DFT results

Task: estimate the MACE-MPA-0 (machine-learned potential) result for Sn2InN [P63/mmc].
Answer: ΔE_f 0.31 eV per atom

Task: estimate the AM05 result for Ba2NiMoSe6 [Fm-3m].
Answer: net magnetization 0.07 μ_B/atom